Crystal & Symmetry & System & Theory & Remark & Result \\
\hline
a-InGaZnO4 obtained at a quenching rate of 270 K ps⁻¹ & - & O atom (bonded to 3 Ga and 1 Zn; to 3 Ga without the defect; 3.79 Å from the defect) at an O vacancy (charge 0; the missing O was bonded to 1 In, 2 Ga and 1 Zn; nearest metals In at 1.2 Å, Ga at 1.7 Å, Ga at 2.3 Å, Zn at 2.6 Å and In at 3.6 Å) & r²SCAN & not checked against measurements; a learned potential made the glass; with the core hole its sign may differ & initial-state oxygen 1s core-electron binding energy minus its mean value in the film without defects 0.02 eV; O 1s BE shift (initial state only, same atom, defective minus pristine) -0.10 eV \\
amorphous Ga-Zn oxide (Ga:Zn = 1:2) & - & interstitial H (charge 0; as H on metal; nearest metals Zn at 1.8 Å, Zn at 2.3 Å, Zn at 2.4 Å, Ga at 2.7 Å and Ga at 2.8 Å) & HSE06 on r2SCAN geometries & not checked against measurements; a learned potential made the glass; the structure isn't a minimum in HSE06; this form is never the stable one in HSE06 & standard deviation of the full EPR spectrum due to In, Ga and H hyperfine splittings 18.8 mT; second-moment width √M_2 of the full In, Ga and H ESR hyperfine envelope omitting the nucleus with the largest share of M_2 1.7 mT; participation ratio P of the spin distribution (~160-atom cell, whole cell = 1) 0.027 \\
tetragonal (P42/nmc) HfO2:Er with Er at a cation-site fraction of 6.25% and compensating V_O at an O-site fraction of 1.56% & - & clamped to the polar phase's (001) plane at -2% biaxial strain, in its own lowest orientation, one quasi-random Hf30Er2O63 cell & r²SCAN & not checked against measurements & smallest of the three pseudocubic lattice parameters 4.943 Å; pseudocubic lattice parameter b_pc, with a_pc ≤ b_pc ≤ c_pc 5.125 Å; longest pseudocubic axis 5.155 Å \\
reaction TiCp2* → Ti(Cp)* + (Cp)* on Al-terminated Al3Ti(110) & - & - & harmonic transition-state theory on optB88-vdW//rev-vdW-DF2 & the same calculation in rev-vdW-DF2 missed its lab check on barriers; a bond is so stretched that an adsorbate may be little more than its pieces & log10 k_fwd (s⁻¹) at 200 °C 11.6; log10 k_fwd (s⁻¹) at 300 °C 11.8; log10 k_fwd (s⁻¹) at 400 °C 11.9 \\
(101) face of low cristobalite (SiO2) bearing 4.9 F atoms per nm² & - & etch step (*O)3SiF + HCl(g) → (*O)2SiClF + *OH (HCl breaking the Si-O back bond), 1.63 nm² cell & HSE06-D3(BJ)//r2SCAN+rVV10 with a CCSD(T) cluster correction & not checked against measurements & reactant adsorption energy (negative if bound) -0.18 eV; product energy minus the sum of the isolated reactant energies 0.91 eV \\
the reaction MoH(Cp)* → MoH* + (Cp)* on Mo(110) & - & - & harmonic transition-state theory on rev-vdW-DF2 & this method missed its lab check on barriers & log10 k_fwd (s⁻¹) at 200 °C 8.4; log10 k_fwd (s⁻¹) at 300 °C 9.2; log10 k_fwd (s⁻¹) at 400 °C 9.8; log10 of the reverse rate constant in s⁻¹ at 300 °C, per site at unit coverages 11.0 \\
Si28B6P4O75 glass (a borophosphosilicate with Si, B and P in the atomic proportions 14:3:2) & - & reaction Si-O + H2O → Si-OH + H-O of one molecule with one Si-O bond, mean over 3 typical bonds & r2SCAN on r2SCAN+rVV10 geometries & barely checked against measurements; the glass is a bond-switching model; probably about 0.2 eV too low, to judge by coupled cluster on molecules; at some sites a higher saddle may lie on the way; at some sites it includes the molecule's move from another atom, where it may react more easily & barrier to reaction from the molecule's energetically most favourable state beside the bond 1.81 eV \\
AuAl & P2_1/m, #11 & Al antisite on the Au site, the 2e Au site whose nearest neighbor is Al at 2.59 Å, cell with β = 92° & r²SCAN & - & point-defect relaxation volume from a 240-site supercell calculation 0.5 Å^3; shortest defect–Au distance 2.70 Å; off-centre displacement of the Al defect atom from its site 0.14 Å; QTAIM charge of the Al defect atom 0.69 e \\
monoanion [BiCl4(H2O)2]⁻ in water solution & - & octahedral, singlet & ωB97M-V/SMD//B3LYP-D4 with no outer waters & - & highest occupied molecular orbital (HOMO) energy -8.899 eV; energy of the lowest unoccupied molecular orbital (which may be diffuse) 0.598 eV; ΔG_solv (implicit solvent) -263.7 kJ mol⁻¹; dipole moment relative to the centre of mass 9.26 D \\
gas-phase dissociation SnMe2Cl2 → SnMeCl2 + CH3 & - & - & PBE0-D3(BJ)//ωB97X-D3(BJ) & not checked against measurements & bond cleavage energy at 0 K 2.81 eV \\
NiAl & Pm-3m & Fe on Ni's site & optB86b-vdW on r2SCAN geometries & not checked against measurements & defect formation energy of dissolved Fe, chemical potentials fixed by bulk Fe and bulk Ni 0.65 eV \\
wurtzite-type AlN with boron on 8.33% of the cation sites, segregated to every second (0001) plane & - & stress-free, Al44B4N48 cell, single domain & GGA-PBEsol & not checked against measurements & stress-form piezoelectric constant (e33) 1.56 C/m²; stress-form piezoelectric constant (e31) -0.60 C/m²; stress-form piezoelectric constant (e15) -0.26 C/m²; piezoelectric modulus e31,f of a laterally clamped film -1.08 C/m² \\
the gas-phase dissociative ionization e⁻ + MoBr4 → MoBr3 + Br⁺ + 2 e⁻ & - & - & B2GP-PLYP-D3(BJ)//ωB97X-D3(BJ) & not checked against measurements & 0 K thermochemical threshold energy 14.73 eV \\
formation of Rh(N(CH3)2)(CO)2 and SiH3CH2CHCH2 from Rh(CH2CHCH2)(CO)2 and SiH3N(CH3)2 by gas-phase ligand exchange & - & - & ωB97X-D3(BJ) & - & entropy change from separated reactants to the transition state on the singlet potential energy surface at 298 K and 1 bar -213.3 J/(mol K); zero-point energy correction to the activation enthalpy from separated reactants (singlet pathway) 9.4 kJ mol⁻¹ \\
a-InGaZnO (In:Ga:Zn = 5:1:3) & - & O atom (bonded to 2 In and 2 Zn; 3.87 Å from the defect) at interstitial H (charge -1; as H on metal; nearest metals In at 1.9 Å, In at 1.9 Å, In at 2.5 Å, In at 2.8 Å and Zn at 3.3 Å) & r²SCAN & not checked against measurements; a learned potential made the glass; usually not the lowest form at this charge; without the cell's charged background, about 0.2 eV higher per unit of positive charge; with the core hole its sign may differ & initial-state oxygen 1s core-electron binding energy minus its mean value in the film without defects -0.35 eV; O 1s BE shift (initial state only, same atom, defective minus pristine) -0.17 eV \\
B-doped wurtzite GaN with B on 4.17% of cation sites & - & (0001) film at +1% biaxial strain, one quasi-random Ga46B2N48 cell & HSE06 on r2SCAN+rVV10 geometries & this method missed its lab check & theoretical bandgap energy (counting any defect levels) 3.28 eV \\
A15 Nb3Si & Pm-3n & r2SCAN structure & r2SCAN + Boltzmann transport with a constant mean free path & this method missed its lab check; the lattice has imaginary phonons at 295 K in one or more functionals & initial slope dρ_H/dB of the ordinary Hall resistivity at 295 K (negative if electron-like) 1.66 ×10⁻¹⁰ m³/C \\
beta-gallium sesquioxide & - & Fe at an interstitial site, charge +1, 3 unpaired electrons, no free-carrier scattering, 1e20 defects/cm³, averaged over directions & r2SCAN + T-matrix and Boltzmann transport & this method missed its lab check on dopants that give free carriers; the defect's scattering is probably a little low; leaves out scattering by the defect's spin or reorientation; probably a little high, from the phonon mesh; rough, as an atom is too loosely held to be harmonic & lattice thermal conductivity suppression (1 − κ_L/κ_L,0) at 300 K 25 %; thermal resistivity increment ΔW (300 K) 18 m K/kW \\
Si(100)-(2×1):H with one H on each dimer atom & - & etch step (*Si)2(*SiH)SiH + H2O(g) + H2O(g) → (*Si)2SiH(OH) + *SiH2 + H2O(g) (H2O breaking the Si-Si dimer bond, with a second H2O as the proton's relay), 1.18 nm² cell & r2SCAN+rVV10 & - & ZPE correction to the activation energy from the adsorbed state -0.01 eV; ΔZPE‡ (separated reactants → TS) 0.12 eV; ZPE correction to the co-adsorption energy of the two molecules in the pre-reaction state 0.13 eV; ΔZPE of reaction (separated reactants → separated products) 0.00 eV \\
unsupported 6-cation-layer (100) slab cleaved from ferroelectric o-Hf0.5Zr0.5O2 (Pca21) & - & polar axis c, Hf and Zr in alternate planes, bare & one-shot HSE06 on r2SCAN+rVV10 orbitals and geometries & not checked against measurements; the k-mesh can miss a band edge & IP of the P+ surface 8.16 eV; IE of the P⁻ face 8.35 eV; E_ea (positively polarised face) 3.04 eV; E_vac − E_CBM at the negative polar face 3.23 eV; theoretical bandgap energy (counting any surface states) 5.12 eV \\
Zn and Ti co-doped wurtzite AlN (8.33% and 8.33% of cation sites, respectively) & - & (0001) film at -3% biaxial strain, one quasi-random Al40Zn4Ti4N48 cell & r²SCAN & not checked against measurements & stiffened longitudinal acoustic velocity along c 10.70 km s⁻¹ \\
gas-phase reaction Ge(iBu)Cl3 → GeHCl3 + Me2C=CH2 & - & - & transition-state theory on ωB97M-V//PBE0-D3(BJ) & not checked against measurements & base-10 logarithm of the high-pressure limiting rate constant (in s⁻¹) at 200 °C -20.8; base-10 logarithm of the high-pressure limiting rate constant (in s⁻¹) at 300 °C -14.9; base-10 logarithm of the high-pressure limiting rate constant (in s⁻¹) at 400 °C -10.7 \\
bare Si(100), with buckled dimers (p(2×2)) versus methylated amorphous SiO2 (a model of SiOCH), with 2.8 Si-CH3 and 1.4 OH per nm² & - & initial uptake of SiH3Cl with no inhibitor, precursor at 10 Pa & transition-state theory on rev-vdW-DF2//r2SCAN+rVV10 (no better than guessing on published processes) & this method missed its lab check on sticking probabilities; first steps on ideal surfaces, not a film's selectivity; one patch of a glass that a learned potential made; the limits are for a further step that takes 1 s or no time; the slab may have a lower form; this approach missed its lab check on selectivity & log10(uptake rate on bare Si / uptake rate on SiOCH) at 600 °C (lower bound) 4.4; upper limit on the base-10 logarithm of the ratio of precursor uptake rates on bare silicon versus SiOCH at 600 °C 5.5 \\
Si–N bond cleavage in the silicon nitride cluster model Si(NH2)2(OH)-NHSiH3 by HF with H3PO4 in aqueous solution & - & 3 further explicit waters, etchant at 1 mol/L, its parts already together, associative path & ωB97M-V/SMD//B3LYP-D4 & this method missed its lab check & free energy of the pre-reaction complex with respect to the isolated reactants at 25 °C 9.2 kJ mol⁻¹; relative free energy ΔG of the adduct IM1 at 25 °C (separated reactants taken as zero) -77.8 kJ mol⁻¹; Gibbs free energy change ΔG on going from the separated reactants to the second TS (Si–O bond formation) at 25 °C -50.9 kJ mol⁻¹; Gibbs free energy of the second intermediate (adduct) relative to the separated reactants at 25 °C -67.2 kJ mol⁻¹; free energy of adduct intermediate IM3 with respect to the isolated reactants at 25 °C -104.5 kJ mol⁻¹; free energy of the Si–N bond-breaking transition state TS4 relative to the isolated reactants at 25 °C -80.0 kJ mol⁻¹ \\
tetragonal barium metatitanate & - & substitutional Rh on the Ti site & DD-RSH-CAM & the perfect host is probably unstable at 0 K; less sure for a partly filled d or f shell; the carriers may be the host's own; a charge may not be stable & charge-state transition level (3+/+) referenced to the VBM 0.86 eV; charge-state transition level (3+/+) under the CBM 3.49 eV \\
wurtzite polymorph of Al0.75Sc0.25N with P substituting for 2.08 of every 100 anions & - & stress-free, one quasi-random Al36Sc12PN47 cell, single domain & r2SCAN+rVV10 & not checked against measurements & stress-form piezoelectric constant (e33) 2.20 C/m²; stress-form piezoelectric constant (e31) -0.69 C/m²; stress-form piezoelectric constant (e15) -0.25 C/m²; piezoelectric modulus e31,f of a laterally clamped film -1.80 C/m² \\
hexafluoroacetylacetone (enol) adsorbed on TiN(111), with a full layer of NH in the places of the next N & - & coverage 1.08 per nm², intact & vdW-DF2 & not checked against measurements; an idealized termination; a bond of the surface opens & electronic adsorption energy ΔE_ads, exothermic negative -1.23 eV \\
a-InGaZnO (In:Ga:Zn = 1:3:2) & - & O atom (bonded to 1 In, 1 Ga and 2 Zn; 3.76 Å from the defect) at interstitial H (charge -1; as H on metal; nearest metals Zn at 1.8 Å, In at 1.9 Å, Ga at 2.7 Å, In at 3.2 Å and Ga at 3.2 Å) & HSE06 on r2SCAN geometries & such values missed their lab check; a learned potential made the glass; usually not the lowest form at this charge & ¹⁷O quadrupole coupling C_Q (eQV_zz/h) -3.99 MHz \\
a free-standing (010) film of 6 cation layers cut from monoclinic (P21/c) HfO2 & - & with 1 HF taken up on each face per 26 Å² cell & r2SCAN+rVV10 & not checked against measurements & interlayer spacing between cation layers 1 and 2 (numbered from the surface, averaged over both faces) 2.593 Å; interlayer spacing between cation layers 2 and 3 (numbered from the surface, averaged over both faces) 2.599 Å; interlayer spacing between cation layers 3 and 4 (numbered from the surface, averaged over both faces) 2.588 Å \\
the Σ5 (001) twist grain boundary in CsCl-type IrAl & - & - & GGA-PBEsol & not checked against measurements; a lower structure may exist & work of separation 3.76 J/m² \\
gaseous GeMe2I2⁻ & - & doublet, anion of: diiododimethylgermane & ωB97X-D3(BJ) & - & Hirshfeld charge of the germanium atom 0.15 e; q_Hirshfeld per Me ligand -0.18 e; q_Hirshfeld per I atom -0.40 e; Ge Hirshfeld spin population 0.46; spin population (Hirshfeld) of each Me ligand 0.06; Hirshfeld N_α − N_β for each I atom 0.21 \\
aqueous cleavage of the Si-O bond of Si(C3H7)(OH)2-OSiH3 (a cluster model of a low-k film or a silane's monolayer) by F⁻ & - & 3 further explicit waters, etchant at 1 mol/L, associative path & B3LYP-D4/C-PCM & this method missed its lab check & free energy difference at 25 °C between the two points that fix the ωB97M-V barrier (upper minus lower) 82.2 kJ mol⁻¹ \\